Simulation summary

SnMgO2, sheet, +2% biaxial strain in its plane by HSE06@PBE => theoretical min. direct gap 3.265 eV